Simulation summary

chalcopyrite-type NaPN2
functional: DFT-r2SCAN
electronic dielectric constant: 3.78
lowest optical phonon frequency ω_opt(Γ): 150 cm-1
highest Γ-point phonon frequency including LO–TO splitting: 1202 cm-1
mean infrared-active phonon frequency: 238 cm-1